Calculated properties

| compound | space group | case | theory | remark | result |
|---|---|---|---|---|---|
| stannite CCdTS | I-42m | -1% uniaxial strain along [110] | AM05 | - | cell volume per atom 20.9 Å3/atom |
| WC-type niobium mononitride | P-6m2 | +1.5% shear strain between [1-100] and [0001] | DFT-r2SCAN | - | average distance from each atom to its closest neighbor 2.214 Å; minimum first-shell distance around N 2.214 Å; distance from N to its farthest first-shell neighbor 2.247 Å |
| CS2 | P42/mnm | at 2 GPa | HLE16 | doubtful | electron effective mass m* 2.12 m₀ |
| ZrNiGe2 | P4/nmm | - | PET-OMat-S (machine-learned potential) | - | lowest Γ-point phonon frequency excluding acoustic modes (imaginary reported as negative) 90.94 cm^-1 |
| Zn6SnSiNF | F-43m | - | DFT-PBEsol | - | lowest Γ-point phonon frequency excluding acoustic modes (imaginary reported as negative) -143.9 cm^-1 |
| Ti4W5 | I4/mmm | - | DFT-HSE06 | - | formation energy from the elements 0.05 eV per atom |
| ordered Sr0.2Ca0.8Ag | P4/mmm | +1% biaxial strain in the (001) plane | PET-OMat-S (machine-learned potential) | - | strain energy per atom 0.725 meV/atom; average in-plane stress (tensile positive) 0.439 GPa |
| BaSrTi2O6 | R3m | - | SevenNet-0 (machine-learned potential) | - | cell volume per atom 12.9 Å3/atom |
| Cu8AgAu | P2/m | - | PET-OMat-S (machine-learned potential) | - | incompressibility 132 GPa |
| Zr3AlO | Cmcm | - | DFT-r2SCAN | - | formation energy from the elements -1.43 eV per atom |
| Gd2CN2O2 | P-3m1 | -0.75% biaxial strain in the (0001) plane | DFT-PBEsol | - | cell volume per atom 14.1 Å3/atom |
| TiPdAl | P6_3/mmc | - | DFT-PBEsol | - | unit cell dimension a 4.441 Å; cell parameter along the c axis 5.243 Å; theoretical density 6.722 g/cc; average distance from each atom to its closest neighbor 2.583 Å |